First-principles data

According to r2SCAN+rVV10, MgTe$_2$Tl$_2$ (P-3m1, No. 164) has a ΔE$_f$ of -0.56 eV/atom.
According to r²SCAN, GaMnTi$_2$ (P4/mmm, No. 123) has a ΔE$_f$ of -0.37 eV/atom.
At the r²SCAN level, N$_3$Tc$_4$ (I4/mmm, No. 139) shows a density ρ of 9.67 g/cc, a ΔE vs. competing phases of 384 meV atom⁻¹, a cohesive energy of 5.43 eV/atom and an electronic density of states at the Fermi level N(E$_F$) of 0.84 per eV per atom.
At the r²SCAN level, Co$_3$NaO$_6$ (C2/m, No. 12) shows a density ρ of 4.37 g/cc, a ΔE vs. competing phases of 7 meV atom⁻¹ and a cohesive energy of 4.58 eV/atom.
According to r²SCAN, Al$_3$CuGe$_2$Y$_3$ (P-62m, No. 189) has a shear modulus of 55.6 GPa and a Young's modulus of 138 GPa.
At the r2SCAN+rVV10 level, I$_6$Rb$_2$Tc (P2$_1$/c, No. 14) shows a maximum altermagnetic splitting ΔE$_{max}$ of 0.07 eV, a mean altermagnetic band splitting of 0.006 eV and a stabilization energy of the best altermagnetic state over the best non-altermagnetic state of 0.1 meV per magnetic atom.
According to r2SCAN+rVV10, RbMnFeS3 (C2/c) has a calculated E$_g$ of 1.11 eV.
According to PBE, BaCaSn (P-62m, No. 189) has a density ρ of 4.26 g/cc, a cohesive energy of 2.97 eV/atom and an electronic density of states at the Fermi level N(E$_F$) of 0.02 per eV per atom.
At the r2SCAN+rVV10 level, CsK2Sb (Fm-3m) shows a V/N of 39.0 A^3/atom.
At the r²SCAN level, GeMg$_6$Sn$_2$ (P-3m1, No. 164) shows a ΔE$_f$ of -0.28 eV/atom.
According to r2SCAN+rVV10, RbMnCu3As2 (Pnma) has a V/N of 19.1 A^3/atom.
At the r2SCAN+rVV10 level, Na3As-type sodium antimonide shows a net magnetic moment μ of 0.00 μB/atom.